crystal	space group	system	method	remark	energy of formation [eV]
ZrIr2Cu	P4/mmm	neutral Zr vacancy, 32-atom cell, from the pure elements	r2SCAN+SOC	-	5.24
Ge2BiSbSe5	Cm	neutral Bi-on-Sb antisite, 36-atom cell, from the pure elements	DFT (r2SCAN)	-	-0.36
Zr3TiN4	I4/mmm	neutral Zr vacancy (site 1 of 2), 32-atom cell, from the pure elements	vdW-DF-C09	doubtful: it includes the strain energy of another functional's geometry	4.18
orthorhombic GaBP$_2$	Pmc2$_1$	neutral boron on the gallium site, 32-atom cell, from the pure elements	DFT (r2SCAN)	-	0.56
tetragonal ZrRuPdGa	I$\bar{4}$m2	neutral ruthenium on the gallium site, 32-atom cell, from the pure elements	PET-OMat-S (machine-learned potential)	-	1.65
hexagonal PtPd	P$\bar{6}$m2	neutral palladium on the platinum site, 36-atom cell, Pt-rich	hybrid DFT (HSE06)	doubtful: it includes the strain energy of another functional's geometry	0.08
monoclinic LiBi$_4$Nb$_3$O$_{14}$	C2/c	neutral oxygen vacancy defect (site 3 of 7), 44-atom cell, from the pure elements	MACE-MPA-0 (machine-learned potential)	-	3.48
tetragonal MgZnO$_2$	P$\bar{4}$2$_1$m	neutral magnesium vacancy defect (site 2 of 2), 32-atom cell, from the pure elements	MACE-MPA-0+D3(BJ) (machine-learned potential)	-	7.23
trigonal Fe$_2$Co$_3$Pt	P$\bar{3}$m1	neutral cobalt vacancy defect (11-fold site), 36-atom cell, from the pure elements	DFT (r2SCAN)	-	1.20
monoclinic Y$_6$TaNbO$_{14}$	C2/m	neutral oxygen vacancy defect (site 1 of 5), 44-atom cell, from the pure elements	hybrid DFT (HSE06)	-	5.87
trigonal TaWV$_2$S$_8$	P3m1	neutral tungsten on the vanadium site (site 2 of 2), 36-atom cell, from the pure elements	PET-OMat-S (machine-learned potential)	doubtful: it includes the strain energy of another functional's geometry	0.20
hexagonal TiMo$_3$Te$_8$	P$\bar{6}$m2	neutral molybdenum vacancy defect (site 2 of 2), 36-atom cell, from the pure elements	r2SCAN+SOC	doubtful: it includes the strain energy of another functional's geometry	3.66
hexagonal HfRhSn	P$\bar{6}$2c	neutral tin on the rhodium site (9-fold site), 36-atom cell, from the pure elements	hybrid DFT (HSE06)	doubtful: it includes the strain energy of another functional's geometry	5.05
trigonal Rh$_2$Ga$_2$Ge	P$\bar{3}$m1	neutral rhodium on the germanium site, 30-atom cell, from the pure elements	PET-MAD-S 1.6 (machine-learned potential)	-	1.17
tetragonal Mg$_4$RhNi	P4/mmm	neutral rhodium vacancy defect, 24-atom cell, from the pure elements	MACE-MPA-0 (machine-learned potential)	-	1.50
cubic Sc$_3$TlB	Pm$\bar{3}$m	neutral scandium vacancy defect, 35-atom cell, from the pure elements	r2SCAN+SOC	doubtful: it includes the strain energy of another functional's geometry	3.86